| Formula | Symmetry | Functional | Remark | Magnetization M [μ_B/atom] |
|---|---|---|---|---|
| Pd₃Cu₂₁Ag₂Au₁₀ | C2/m, monoclinic | DFT (r2SCAN) | - | 0.00 |
| Hf₃Ir₂ZnSb₄ | I4̄2d, tetragonal | DFT (r2SCAN) | - | 0.00 |
| WMoAs4Te4 | Pmma | optB86b-vdW | - | 0.00 |
| PbNd₃Sb₄Se₄S₈ | P1, triclinic | r2SCAN+rVV10 | 4f moments left out | 0.00 |
| Tm₃Al₅O₁₂ | Pm, monoclinic | DFT (r2SCAN) | 4f moments left out | 0.00 |
| Rb₃Y₆Ni₄Bi₅Se₂ | R3m, rhombohedral | DFT (r2SCAN) | - | 0.00 |
| BaAgMnAlS₄ | I4̄, tetragonal | hybrid DFT (HSE06) | - | 0.00 |
| Na₅Nd₄Cu(BO₃)₆ | Cm, monoclinic | DFT (r2SCAN) | 4f moments left out | 0.00 |